the gas-phase protolysis ReF6 + N2H4 → Re(NH2NH)F5 + HF / ωB97X-D3(BJ) / H-F distance (new bond in the second product): 0.93 Å / H-F Mayer bond order (new bond in the second product): 0.97